Simulation summary

According to DFT-PBEsol, In3GaS3Se3 in #146 (-3% biaxial strain parallel to (0001)) has a calculated band gap of 0.00 eV.
At the TPSSh level, stannite Cu2HgSnSe4 in #121 shows a calculated band gap of 0.18 eV. In experiments on it, the band gap is 0.17 eV (stannite, 300 K, direct).
According to DFT-HSE06, the strontium silver telluride SrAg2Te2 in #164 (cell parameters taken from CaAg2Te2) has a calculated band gap of 1.86 eV.
According to DFT-HSE06, ZrHf3C4 in Pmmm (on the lattice of ZrNb3C4) has a calculated band gap of 0.00 eV.
According to RS-DDH, ZrSnSSe3 in #156 (pressure: 2 GPa) has a calculated band gap of 0.97 eV.
According to DFT-r2SCAN, ZnCdHg2SeTe3 in #25 has a calculated band gap of 0.17 eV.
At the DFT-HSE06 level, RbKTl2BrCl3 in Pm shows a calculated band gap of 4.45 eV.
According to DD-RSH-CAM, Zr3S2Se4 in #146 has a calculated band gap of 1.29 eV.